Task: estimate the r²SCAN+rVV10 result for CaLaAuTe3 [P21/m].
Answer: band centre from the valence band top (filled shells, Te 5s) -10.93 eV, electrons per atom (filled shells, Te 5p) 4.7 and band centre from the valence band top (filled shells, Te 5p) -2.38 eV

Q: What does r2SCAN give for wurtz-stannite Cu2ZnSiS4?
A: The band centre from the valence band top (filled shells, S 3p) is -4.39 eV.

Q: What does r²SCAN+rVV10 give for Rb2TlGaBr4 [P2/m]?
A: The band centre from the valence band top (filled shells, Ga 4s) is -2.73 eV, the electrons per atom (filled shells, Ga 4p) is 0.8, the electrons per atom (filled shells, Br 4p) is 5.6 and the band centre from the valence band top (filled shells, Br 4p) is -1.50 eV.

Task: estimate the r²SCAN+rVV10 result for monoclinic K2Ca2USe6 [C2/m, No. 12].
Answer: band centre from the valence band top (filled shells, Se 4p) -1.30 eV

Q: What does r²SCAN+rVV10 give for orthorhombic Cs2MnZrSe4 [Fddd, No. 70]?
A: The band centre from the valence band top (filled shells, Se 4p) is -1.77 eV.

Task: estimate the r²SCAN+rVV10 result for monoclinic CsSbS6 [P21/c, No. 14].
Answer: band centre from the valence band top (filled shells, S 3p) -3.16 eV

Q: What does r²SCAN+rVV10 give for Ag8GeTe6 [P1]?
A: The band centre from the valence band top (filled shells, Te 5s) is -11.30 eV, the electrons per atom (filled shells, Te 5p) is 4.6 and the band centre from the valence band top (filled shells, Te 5p) is -2.83 eV.

Task: estimate the r²SCAN+rVV10 result for Tl5Te2I [I4/mcm].
Answer: band centre from the valence band top (filled shells, Te 5p) -2.06 eV, electrons per atom (filled shells, I 5p) 5.2 and band centre from the valence band top (filled shells, I 5p) -2.86 eV

Task: estimate the r²SCAN+rVV10 result for RbGeCl3 [P21/m].
Answer: band centre from the valence band top (filled shells, Cl 3p) -2.13 eV

Task: estimate the r²SCAN+rVV10 result for CsK2ScCl6 [R3].
Answer: band centre from the valence band top (filled shells, Cl 3p) -0.91 eV

Task: estimate the r²SCAN+rVV10 result for triclinic AsBr5Cl6 [P-1, No. 2].
Answer: band centre from the valence band top (filled shells, Cl 3p) -2.11 eV

Task: estimate the r²SCAN+rVV10 result for KTlIn2Cl8 [I-4].
Answer: band centre from the valence band top (filled shells, In 5s) -6.41 eV, electrons per atom (filled shells, In 5p) 1.3, electrons per atom (filled shells, Cl 3p) 5.5 and band centre from the valence band top (filled shells, Cl 3p) -1.63 eV